r²SCAN+SOC gives substitutional La on the Sr site (14-fold site) in Ba$_2$Sr$_3$InGa$_5$ [P$\bar{6}$m2] (substitution level 1/12) an average DOS within approximately ±0.4 eV of the Fermi level of 0.540 states/eV per atom.
DFT-PBEsol predicts that substitutional Si on the Ge site in L12 Ni$_3$Ge [Pm$\bar{3}$m] (substitution level 1/8) has an average DOS within approximately ±0.4 eV of the Fermi level of 0.676 states/eV per atom.
r²SCAN+SOC predicts that ZrIrGa$_5$ [P4/mmm] has an average DOS within approximately ±0.4 eV of the Fermi level of 0.344 states/eV per atom.
DFT (r2SCAN) gives an Al_Ni center (site 3 of 5) in SrLaNi10 [Pmmm, No. 47] (1 in every 20 substituted) an average DOS within approximately ±0.4 eV of the Fermi level of 0.887 states/eV per atom, a degree of spin polarisation around E$_F$ of -52.11 %, a net spin magnetisation per cell of 6.674 μB and a largest on-site spin moment of 0.535 μB.
DFT-PBEsol gives neutral antisite In on the Y sublattice (8-fold site) in Y$_3$ScIn$_4$ [P4/mmm] (32 atoms/cell) an average DOS within approximately ±0.4 eV of the Fermi level of 0.667 states/eV per atom.
LAK predicts that Ag substituting for Pd (14-fold site) in Pd3B [Pnma] (8.33% Ag) has an average DOS within approximately ±0.4 eV of the Fermi level of 0.357 states/eV per atom.
WC gives neutral antisite Al on the Nb sublattice in NbAuAl$_2$ [P4/mmm] (32 atoms/cell) an average DOS within approximately ±0.4 eV of the Fermi level of 0.429 states/eV per atom.
mBEEF predicts that a neutral Sc-on-Pd antisite (next to 3 In and 6 Sc) in Sc3Pd2In4 [P-6] (27-atom cell) has an average DOS within approximately ±0.4 eV of the Fermi level of 0.513 states/eV per atom.
r²SCAN+SOC gives a neutral Sr vacancy (site 3 of 3) in Sr$_7$Au$_3$ [P6$_3$mc] (40 atoms/cell) an average DOS within approximately ±0.4 eV of the Fermi level of 0.762 states/eV per atom.
OFR2 predicts that a neutral Hf vacancy (15-fold site) in Hf$_5$Mo$_5$Ge$_6$ [P321] (32 atoms/cell) has an average DOS within approximately ±0.4 eV of the Fermi level of 0.608 states/eV per atom.
rVV10 predicts that Hf$_2$ZrNb$_2$S$_{10}$ [P3m1] has an average DOS within approximately ±0.4 eV of the Fermi level of 0.340 states/eV per atom.
DFT (r2SCAN) predicts that Br substituting for S (site 2 of 3) in MgHf4S8 [C2/m] (1 in 16) has an average DOS within approximately ±0.4 eV of the Fermi level of 0.348 states/eV per atom.
DFT (r2SCAN) predicts that Ti$_3$In [Pm$\bar{3}$m] has an average DOS within approximately ±0.4 eV of the Fermi level of 1.228 states/eV per atom.
DFT (r2SCAN) gives Sc$_3$HfTi$_4$N$_8$ [C2/m] an average DOS within approximately ±0.4 eV of the Fermi level of 0.347 states/eV per atom and a Sc$_3$Hf$_5$N$_8$–Sc$_3$Ti$_5$N$_8$ mixing energy (R$\bar{3}$m endmembers as reference) of 10.40 meV per atom.
DFT (r2SCAN) gives AuAg$_{12}$Sn$_6$ [R$\bar{3}$] an average DOS within approximately ±0.4 eV of the Fermi level of 0.293 states/eV per atom.
DFT (r2SCAN) predicts that Y$_3$AuZn$_2$Al$_2$Ga [Amm2] has an average DOS within approximately ±0.4 eV of the Fermi level of 0.441 states/eV per atom and an Y$_3$AuZn$_2$Al$_3$–Y$_3$AuZn$_2$Ga$_3$ mixing energy (P$\bar{6}$2m endmembers as reference) of -2.925 meV per atom.